Calculated properties

When 1T-platinum disulfide ([1-100]–[0001] shear strain: +3.38%) is calculated with rVV10, the strain energy per atom is 1.762 meV atom⁻¹ and the τ is 0.846 GPa.
When Y3Ru2In (space group P4/mmm) (+2% biaxial strain in the (110) plane) is calculated with SevenNet-l3i5 (machine-learned potential), the strain energy per atom is 3.690 meV atom⁻¹ and the mean biaxial stress (tension positive) is 1.303 GPa.
We ran DFT-r2SCAN on monoclinic Cl6 Hg1 Pd1 Tl2 (space group C2/m) ([001]–[010] shear strain: +1.5%) and found that its strain energy per atom is 0.156 meV atom⁻¹ and its τ is 0.115 GPa.
We ran GFN1-xTB (tight binding) on CaF2-type nickel disilicide ([110]–[001] shear strain: +4.5%) and found that its strain energy per atom is 2.313 meV atom⁻¹ and its τ is 0.830 GPa.
When Cd3Zn2Se2Te3 (space group Imm2) (+1% biaxial strain in the (010) plane) is calculated with DFT-PBEsol, the strain energy per atom is 1.445 meV atom⁻¹ and the mean biaxial stress (tension positive) is 0.795 GPa.
We ran DFT-r2SCAN on rhombohedral Ag1 I6 In1 Na1 Y1 (space group R3) (-2% equibiaxial strain in (0001)) and found that its strain energy per atom is 2.233 meV atom⁻¹ and its mean biaxial stress (tension positive) is -0.447 GPa.
We ran DFT-r2SCAN on CuAu-ordered GaAlAs2 (space group P-4m2) (-2.25% biaxial strain in the (100) plane) and found that its strain energy per atom is 12.27 meV atom⁻¹ and its mean biaxial stress (tension positive) is -3.839 GPa.
When SrMg2N2 (space group P-3m1) (+1.5% uniaxial strain along [1-100]) is calculated with DFT-r2SCAN, the strain energy per atom is 1.680 meV atom⁻¹ and the axial stress under uniaxial loading (tensile positive) is 2.604 GPa.
We ran DFT-r2SCAN on triclinic Mo8 Nb1 Ta1 W2 (space group P-1) (+2.4% equibiaxial strain in (100)) (remark: doubtful) and found that its strain energy per atom is 23.57 meV atom⁻¹.
We ran PET-MAD-S 1.6 (machine-learned potential) on tialite (aluminum titanate) (+0.75% equibiaxial strain in (100)) and found that its strain energy per atom is 1.040 meV atom⁻¹ and its mean biaxial stress (tension positive) is 2.156 GPa.
We ran PET-MAD-S 1.6 (machine-learned potential) on trigonal Ge2 Si1 (space group P-3m1) (+1.5% equibiaxial strain in (0001)) and found that its strain energy per atom is 4.859 meV atom⁻¹ and its mean biaxial stress (tension positive) is 2.305 GPa.
When orthorhombic Bi1 Ga1 O4 (space group Cmmm) ([100]–[001] shear strain: +2.25%) is calculated with SCAN, the strain energy per atom is 1.157 meV atom⁻¹ and the τ is 1.400 GPa.